Computed values

Crystal & Symmetry & Theory & Result \\
\hline
H1 S1 Tl1 & P$\bar{1}$ & HSE06+D3(BJ) & atomic volume 22.1 A^3/atom \\
Ga1 Pd1 Zr1 & P$\bar{6}$m2 & HSE06 & calculated bandgap energy 0.00 eV \\